Computed values

[r2SCAN+rVV10] freestanding (011)-oriented Hf0.5Zr0.5O2 thin film 8 cation layers thick, cut from the ferroelectric orthorhombic Pca2_1 phase, alternating hafnium and zirconium planes, polar c axis, lattice relaxed in the film plane, areas taken as cut, both faces bare and named by the polarization as cut (remark: not checked against measurements; the film left that phase as it relaxed, and what it became depends on the search): mean M–(μ_3-O) bond distance on the face with negative bound charge = 2.13 Å, mean Bader charge on O atoms coordinated to 3 cations on the negatively poled surface = -1.31 e
[r2SCAN+rVV10] a free-standing (011) film of 8 cation layers cut from polar orthorhombic (Pca21) HfO2, polar axis c, 1×2 cell, with 3 × (F⁻ added on the positive face and O replaced by F on the negative face) per 74 Å² cell (remark: not checked against measurements; it may have no barrier to the lower form; only metastable): average bond length d_avg of O coordinated to 3 metal atoms at the surface with positive polarization charge = 2.10 Å, average Bader charge on O atoms bonded to 3 cations at the positively polarized surface = -1.28 e
[r2SCAN+rVV10] free-standing cubic (P-43m) ZrO2(111) slab with 5 cation layers, at +1.5% biaxial strain, bare, held to its symmetry (remark: not checked against measurements; keeps its phase only while its symmetry is held): average bond length of 3-fold coordinated O at the surface with the lower vacuum level = 2.25 Å, mean Bader charge on O atoms coordinated by 3 cations on the lower-vacuum-level face = -1.34 e, average bond length of 4-fold coordinated O at the surface with the lower vacuum level = 2.21 Å, mean Bader charge on O atoms coordinated by 4 cations on the lower-vacuum-level face = -1.34 e